Calculated properties

Q: What does r2SCAN+rVV10 give for a full inhibitor layer of aniline (bound by aniline → C6H6N* + H*, opening a bond of the surface) on methylated amorphous SiO$_2$ with 2.8 Si-CH$_3$/nm² and 1.4 OH/nm² (model of SiOCH) (1.45 nm² cell, 4.1 molecules per nm²) (remark: one patch of a glass that a learned potential made; sensitive to the site; the slab may have a lower form; this layer may not form)?
A: The slab E$_{HOMO}$ (vacuum level = 0) is -5.00 eV and the E$_{LUMO}$ of the slab relative to E$_{vac}$ is -1.34 eV.

Q: What does r2SCAN+rVV10 give for the etch step (*Si)3Si• + PF5(g) → (*Si)3SiF + PF4(g) (the dangling bond taking F from PF5) on H-Si(111) surface with each top Si atom singly terminated (1.15 nm² cell) (remark: its k-points omit Γ, so the gap may be too wide)?
A: The slab valence band maximum (VBM) including surface states, relative to vacuum, before reaction is -5.06 eV, the pre-reaction lowest unoccupied energy level of the slab with respect to vacuum is -3.96 eV and the slab HOMO energy vs. vacuum after reaction, with any gas-phase product removed is -5.25 eV.